{"formula": "BaAl2H8", "sg": "P4/mnc", "xc": "DFT (r2SCAN)", "remark": "the crystal is unstable", "energy required to liberate one H2 molecule [eV per molecule]": -0.23}